Computed values

Within r2SCAN, the bcc W(001) / 8.3 O atoms per nm² / bcc W(001) junction (listed from the bottom up, close-packed rows parallel) (remark: this method missed its lab check; an idealized interface; the parted faces rebuild; it has moments that may be an artifact; a lower structure may exist) is found to have a work of separation at the weakest cut of 4.22 J m⁻². Within r2SCAN, the (505̄1) twin interface in MoP (WC type) (remark: not checked against measurements; a lower structure may exist; may depend on the cell's size) is found to have a work of separation (W_sep) of 3.15 J m⁻².